Within r²SCAN on r²SCAN+rVV10 geometries, intact adsorbed TiCl4 on (OH + H)/AlN(10-10) (one Al-OH bond per top Al, one N-H bond per top N) (1.08 nm⁻² coverage) (remark: the surface is metastable, as it has a lower form) is found to have a ΔE_vac (adsorbate-covered minus adsorbate-free surface) of 1.25 eV. gallium substituting for hafnium near the interface of amorphous HfO2 on amorphous InGaZn4O7 (6.0 Å deep in the a-HfO2 layer measured from interface 2, bonded to 6 O) was studied in HSE06 (remark: one site in one model; involves a charge at which the stack's own anions bond to each other; this method missed its lab check), where its (+1/-1) charge transition level above the VBM of amorphous InGaZn4O7 equals 1.76 eV, its CTL (+1/-1) depth below the a-InGaZn4O7 CBM equals 0.71 eV, its (+1/-1) charge transition level above the VBM of amorphous HfO2 equals 1.61 eV and its CTL (+1/-1) depth below the a-HfO2 CBM equals 3.95 eV. Within rev-vdW-DF2//r²SCAN+rVV10, the reaction Y-O-H* + AlMe3 → Y-O-AlMe2* + CH4 (next cycle's ligand exchange; following O-H* + YCp3 → O-Y(C5H5)2* + CpH and then O-Y(C5H5)2* + H2O → O-Y(C5H5)(OH)* + CpH and then O-Y(C5H5)(OH)* + H2O → O-Y(OH)2* + CpH; the grafted Y is bonded to three O and one OH of the surface) on α-cristobalite SiO2(101) with 4.9 single silanols per nm² (1.63 nm² cell) (remark: not checked against measurements; a surface group had already gained or lost an atom, unlike in the equation; the starting fragment isn't quite the equation's) is found to have a ΔE_ads of the pre-reaction complex (negative when bound) of -1.83 eV, a reaction energy from separated reactants to separated products of -2.32 eV, a reaction energy ΔE from non-interacting reactants to adsorbed products, desorption not included of -2.39 eV and a desorption energy of the gas-phase product of 0.07 eV. Within HISS, a Si dangling bond (backed by three Si, a centre of the Pb family) with added F near the interface of interface between SiO2 and Si(001) in model 2 (depth in Si = 1.3 Å, relative to interface 2) (remark: one site in one model; the site was built around H, so may be tight; a lower structure may be missing; not checked against measurements) is found to have an energy of passivation with F2 molecules as the source or sink of atoms (E_F midway between the Si VBM and CBM, negative if exothermic) of -4.85 eV and a HF passivation energy E_pass with 1/2 H2 evolved (E_F = E_v + E_g/2 of Si, exothermic if negative) of -1.81 eV. Within HSE06, Mo on Sb's site in BiSbTe3 [P2/m] (an ordered alloy, with the pure elements as reservoirs) (remark: an unsure finite-size correction; a hybrid suits this metal reservoir poorly; not checked against measurements) is found to have a defect formation energy at mid-gap of 0.17 eV, a lowest-formation-energy charge state at midgap of 0.00 e and a charge-state 0 formation energy (E_F at the VB maximum) of 0.17 eV. the aqueous cleavage of the Si-O bond of Si(OH)3-OSi(OH)3 (a cluster model of SiO2) by HF (1 further explicit water, etchant at 1 mol/L, an alternative to the lowest path found, associative path) was studied in DLPNO-CCSD(T)/CBS//B3LYP-D4 plus ωB97M-V/SMD solvation (remark: this method missed its lab check), where its ΔG‡ at 25 °C (maximum rise in G from the reactants or any prior minimum) equals 82.1 kJ/mol. An O atom (bonded to 2 Ga and 1 Zn; 3.18 Å from the defect) at an O vacancy with one H 4.4 Å away (charge +1; as H on metal; the missing O was bonded to 2 Ga and 1 Zn; the metals nearest to the vacant site are Ga at 1.8 Å, Ga at 2.0 Å, Zn at 2.7 Å, Zn at 2.9 Å and Zn at 3.2 Å) in amorphous InGaZnO4 generated with a cooling rate of 3 K/ps was studied in r²SCAN (remark: such values missed their lab check; a learned potential made the glass), where its ¹⁷O quadrupole coupling C_Q (eQV_zz/h) equals 4.58 MHz and its EFG asymmetry parameter η equals 0.60. Within r²SCAN-D4/SMD//B3LYP-D4, wet-chemical Si-Si bond oxidation by aqueous peracetic acid in a SiF3-SiH2SiH3 cluster representing silicon (explicit solvation by 3 extra waters, 1 molar etchant, oxidation in more than one elementary step) (remark: this method missed its lab check) is found to have a ΔG‡ at 25 °C (maximum rise in G from the reactants or any prior minimum) of 23.5 kJ/mol and a log10 of the Eyring rate constant per bond (s⁻¹) at 25 °C and 1 M etchant of 8.7. Within LAK on r²SCAN geometries, an O atom (bonded to 1 In and 2 Ga; 3.51 Å from the defect) at interstitial H (charge -1; as H on metal; nearest metals Ga at 1.6 Å, Ga at 2.9 Å, In at 3.4 Å, In at 3.4 Å and Ga at 3.5 Å) in amorphous indium-gallium oxide (1:5 In:Ga) (remark: such values missed their lab check; a learned potential made the glass; usually not the lowest form at this charge) is found to have a ¹⁷O quadrupole coupling C_Q (eQV_zz/h) of 4.90 MHz. A nitrogen atom occupying an oxygen lattice site in rutile SnO2 (total magnetic moment 2 μB for q = +1 and 1 μB for q = 0) was studied in DD-r²SCAN (remark: one charge is never the lowest (negative U); such values missed their lab check), where its vertical transition energy for radiative electron capture, initial charge state +1 equals 1.59 eV and its vertical hole photoionization energy of the defect in charge state +1 equals 2.40 eV. Within PBEsol ΔSCF on r²SCAN geometries, a W atom (bonded to 1 H at 1.87 Å and 10 W at 2.61 to 3.27 Å; bonded to the added H; in the electrode's outer plane) at H on O's site (1.8 Å into the monoclinic HfO2(010) from the electrode's outer plane) in a stack of monoclinic HfO2(010) film with W(110) top and bottom electrodes and 5.6 × 10¹⁴ cm⁻² of extra oxygen (remark: atoms' shifts narrowly missed their lab check; one small model of the interface; includes a wider rearrangement of the stack) is found to have a W 4f7/2 core-electron binding energy (CEBE) from the Fermi level, with one-line calibration to experiment of 30.81 eV, a W 4f CLS vs. the average BE in the defect-free electrode interior of -0.33 eV, an initial-state component of the W 4f binding-energy shift, referenced to the average peak position inside the electrode in the defect-free structure of -0.16 eV and a final-state contribution to the W 4f core-level shift relative to the mean line inside the electrode without the defect of -0.17 eV. The etch step (*Ge)GeH(OH)2 → *GeH + Ge(OH)2(g) (Ge(OH)2 leaving) on Ge(111), with one H on each top Ge atom (1.25 nm² cell) was studied in rev-vdW-DF2//r²SCAN+rVV10 (remark: r2SCAN+rVV10 missed its lab check on desorption), where its reaction energy to separated products equals 0.66 eV and its desorption energy of the gas-phase product equals 0.24 eV. a bilayer of GaSe-type GaInSe2 (Se-In-Ga-Se from the bottom) on SnSe2 in AbC AccA stacking (bottom-up stacking notation, uppercase anions, strained into a commensurate 1×1 cell) was studied in HSE06 on r²SCAN+rVV10 geometries (remark: not checked against measurements), where its computed VBM–CBM gap equals 1.36 eV. An O atom (bonded to 4 In; to 3 In without the defect; 2.68 Å from the defect) at interstitial H (charge -1; as a hydroxyl; nearest metals In at 2.5 Å, In at 2.6 Å, In at 2.8 Å, In at 2.8 Å and In at 3.0 Å) in am-In2O3 was studied in r²SCAN (remark: not checked against measurements; a learned potential made the glass; it may ionize in a larger cell; metals trap two of the electrons, and in HSE06 such forms are almost never as stable as charge +1; includes a lasting rearrangement of the glass; without the cell's charged background, about 0.2 eV higher per unit of positive charge; with the core hole its sign may differ), where its O 1s XPS binding energy shift (initial-state approximation) referenced to the mean of all O sites in the defect-free film equals -0.12 eV and its O 1s binding energy shift without final-state effects, relative to the same atom in the absence of the defect equals -0.04 eV. Within transition-state theory on PBEsol, an adsorbed Sn monomer at a type-B step (triangular microfacet) on Ru(0001) (remark: the same calculation in r2SCAN+rVV10 missed its lab check on barriers) is found to have an adatom jump rate per path on the terrace at 25 °C of 9.8e+09 s⁻¹ and an adatom jump rate per path on the terrace at 100 °C of 2.7e+10 s⁻¹. Within transition-state theory on r²SCAN+rVV10, the reaction Si-Si + H2S → Si-SH + H-Si of one molecule with one Si-Si bond in amorphous SiC:H with a hydrogen content of 42 at.% (simulation cell Si40C44H60) (for cleavage of one 2.4 Å bond chosen for its low TS energy, with attack on Si bound to 3 C and 1 Si, the leaving-group Si joined to 3 C and 1 Si at 96°, 101° and 118° to the cleaved bond) (remark: not checked against measurements; the glass is a bond-switching model; other bonds change too; no tunnelling or back reaction) is found to have a pre-exponential factor including the ZPE term at 900 °C (log10 of the value in s⁻¹) of 12.6. Within binary-encounter-Bethe (BEB) theory on G0W0 levels//ωB97X-D3(BJ), gaseous IF7 (name: iodine heptafluoride) (remark: not checked against measurements) is found to have a total electron-impact ionization cross section at 200 eV of 10.7 Å², a total electron-impact ionization cross section at 500 eV of 7.18 Å² and a total electron-impact ionization cross section at 1000 eV of 4.60 Å². Within r²SCAN, a niobium atom occupying a hafnium lattice site complexed with a magnesium atom occupying a hafnium lattice site in monoclinic HfO2 [P21/c, No. 14] (lowest-energy configuration for each charge state) (remark: the pair may not be bound; the supercell may bias an open shell's anisotropy; not checked against measurements) is found to have a strain derivative of the defect formation energy, dE_f/dε, for biaxial tension in the (001) plane, q = -3, E_F at the VBM of -106 meV/% and a formation energy strain slope, uniaxial tension ∥ [100], q = -3, E_F − E_VBM = 0 of -149 meV/%. the reaction of [In(H2O)6]³⁺ with C3H6NO2⁻ in water to give [In(C3H7NO2)(OH)(H2O)4]²⁺ and H2O (ligand, in any protonation state: L-alaninate) was studied in r²SCAN-D4/SMD//B3LYP-D4 with no outer waters (remark: the same calculation in ωB97M-V/SMD missed its lab check; the method's mean absolute error on like measurements is 10.1 log units), where its binding constant expressed as log10 K at 25 °C equals 19.9. H grain-boundary diffusion in the Σ = 11 (113)[1-10] symmetric tilt GB of FCC Ir was studied in PBEsol (remark: the same calculation in r2SCAN missed its lab check), where its energy difference between substitutional H and the most stable state of H there equals 1.08 eV and its relative energy of interstitial H, referenced to the most stable H state there equals 0.00 eV. gaseous ZrCl3(OiPr) (name: trichloro(isopropoxo)zirconium) was studied in binary-encounter-Bethe (BEB) theory on Hartree-Fock orbitals with an ωB97M-V threshold (remark: not checked against measurements), where its total electron-impact ionization cross section at 12 eV equals 0.201 Å² and its total electron-impact ionization cross section at 15 eV equals 1.92 Å². Within HSE06 + one-dimensional multiphonon theory, a carbon-site vacancy complexed with a nitrogen atom occupying a carbon lattice site in 4H-SiC (hk configuration on the C sublattice, M = 0 μB (q = +3) and 1 μB (q = +2), metastable geometry in the +2 charge state) (remark: the pair isn't bound at some charges; the repulsion is overstated; such values missed their lab check badly, and real capture can be far faster) is found to have a hole-capture cross section of the +2 charge state at 300 K, direct multiphonon process of 4.2e-21 cm², a hole-capture cross section of the +2 charge state at 150 K, direct multiphonon process of 9.4e-23 cm², a hole-capture cross section of the +2 charge state at 450 K, direct multiphonon process of 3.1e-20 cm², a direct multiphonon rate coefficient for hole capture at T = 300 K into the defect with initial charge q = +2 of 3.8e-14 cm³/s and an activation energy of the hole capture cross section near 300 K for charge state +2 of 0.13 eV. F on O's site next to Y on Zr's site in HfZrO4 [Pc] (polar orthorhombic phase, Hf and Zr in alternate (001) planes, charge -1, spin 1/2, on the O site with 1 Hf and 2 Zr at a mean 2.11 Å, about C1 symmetry, nucleus: Zr with 6 O at 2.11 to 2.40 Å and 1 F at 2.19 Å, with the most spin) was studied in PBEsol on HSE06 geometries (remark: hardly checked against measurements for such a metal; this charge is never the stable one; the orbital term is left out, and may be large; the isotropic part lacks core polarization), where its ⁹¹Zr anisotropic hyperfine coupling constant b (A∥ = a + 2b) equals -11.4 MHz. Within r²SCAN on r²SCAN+rVV10 geometries, the reaction Si-C + HCl → Si-Cl + H-C of one molecule with one Si-C bond in Si46N32C26H28 model of a-SiCN:H at 21 at% H (single site chosen for low TS energy, bond length: 1.94 Å, attacked Si coordination: 2 N + 2 C, leaving C coordination: 4 Si, angles to the bond at that C: 85°, 91°, 134°) (remark: not checked against measurements; the glass is a bond-switching model; this glass's gap and easiest reactions may be those of defects) is found to have an energy of the pre-reaction complex relative to the gas-phase molecule and the bare glass of -0.29 eV. The reaction As-As + HF → As-F + H-As of one molecule with one As-As bond in amorphous As2Se3 (at one 2.57 Å bond picked for a low transition state, with the attacked As bonded to 2 Se and 1 As, and the leaving As to 2 Se and 1 As at angles of 93° and 104° to the bond) was studied in r²SCAN+rVV10 (remark: not checked against measurements; a learned potential made the glass), where its energy of the pre-reaction complex relative to the gas-phase molecule and the bare glass equals -0.34 eV. interstitial O at the interfaces of SiO2 on both polar surfaces of Al0.25Ga0.75N (0.5 Å into the amorphous SiO2 from interface 2, the N face, (000-1), of Al0.25Ga0.75N against SiO2, bonded to 1 Ga + 1 Si at charge +2, bonded to 1 Ga + 1 Si at charge -2) was studied in HSE06 (remark: one site in one model; a metastable level; the defect moves or rebonds away from this site; its depth differs with its charge; this method missed its lab check), where its 0/-1 CTL relative to the Al0.25Ga0.75N VBM equals 3.60 eV, its trap level (0/-1) below E_C of Al0.25Ga0.75N equals 0.12 eV, its (0/-1) charge transition level above the VBM of amorphous SiO2 equals 4.45 eV and its CTL (0/-1) depth below the a-SiO2 CBM equals 3.02 eV. The etch step CF4(g) → CF3 (on 1 O) + F (on 1 Ge) (CF4 breaking its C-F bond) on clean rutile GeO2(110) surface (1.07 nm² supercell) was studied in transition-state theory on RPBE//r²SCAN+rVV10 (remark: not checked against measurements; sensitive to the slab's thickness), where its log₁₀[r(1 Torr, 25 °C)/s⁻¹] for reaction from the gas phase (r per free site) equals -38.6, its log₁₀[r(1 Torr, 250 °C)/s⁻¹] for reaction from the gas phase (r per free site) equals -21.2 and its log₁₀[r(1 Torr, 600 °C)/s⁻¹] for reaction from the gas phase (r per free site) equals -11.7. Within r²SCAN, an O atom (bonded to 1 In, 1 Ga and 2 Zn at 1.86 to 2.27 Å) in non-crystalline In–Ga–Zn oxide with [In]:[Ga]:[Zn] = 1:3:6 (sample 6, generated by quenching, no defect introduced) (remark: such values missed their lab check; a learned potential made the glass) is found to have a ¹⁷O quadrupole coupling C_Q (eQV_zz/h) of 1.66 MHz and an EFG asymmetry parameter η of 0.54. Tl substituting for Au at the Σ9 (221)[1-10] symmetric tilt grain boundary in fcc Au (boundary area 0.51 nm² per thallium atom, laterally clamped tension normal to the boundary at 0 K, bicrystal with 76 sites, least width 5.8 Å, boundary spacing 13 Å, clean bicrystal length as gauge length, tension counted positive) was studied in RPBE (remark: not fully relaxed), where its stress along the loading direction at 15.75% strain equals 3.2 GPa, its stress along the loading direction at 16.5% strain equals 3.1 GPa and its stress along the loading direction at 18% strain equals 3.1 GPa. the reaction TiCpCl3* + SiCl3* → TiCpCl2* + SiCl4* on Si/Ti-terminated Ti5Si3(0001) was studied in harmonic transition-state theory on RPBE//rev-vdW-DF2 (remark: the program warned about an electronic state; close to its periodic image, so may depend on the cell's size; only an estimate, as no saddle converged), where its log10 of the forward rate coefficient in s⁻¹ per surface site at 200 °C, for unit coverages of the reactants equals -10.4, its log10 of the forward rate coefficient in s⁻¹ per surface site at 300 °C, for unit coverages of the reactants equals -6.2 and its log10 of the forward rate coefficient in s⁻¹ per surface site at 400 °C, for unit coverages of the reactants equals -3.2. A C atom (in C6H19AlN3; bonded to 3 H and N; C-N 1.48 Å; one of 2 alike) of reacted Al(NMe2)3 (turned into C6H19AlN3 (with H from the slab, on O)) on Si(100)-(2×1), with one OH and one H on each dimer, and every OH on the same side of the row (coverage 0.85 per nm²) was studied in HSE06 ΔSCF on r²SCAN+rVV10 geometries (remark: its lab check passed, but had no case like this; the surface is metastable, as it has a lower form; other products may be lower), where its C 1s core-level binding energy (CLBE, from the surface's pre-adsorption vacuum level, aligned to one measured peak) equals 291.20 eV. Within optB88-vdW//rev-vdW-DF2, an Al/Cu-terminated θ-CuAl2(101) slab with adsorbed C2H5 (1.41 nm² surface supercell) (remark: not checked against measurements; the surface itself rearranges; at best metastable in rev-vdW-DF2; may be far too high, as forms that rebuild the surface were set aside) is found to have an average formation energy per adsorbed species at 9.2 per square nanometre, relative to CH4 and H2 in the gas phase of 1.69 eV and an average formation energy per adsorbed species at 9.9 per square nanometre, relative to CH4 and H2 in the gas phase of 1.87 eV.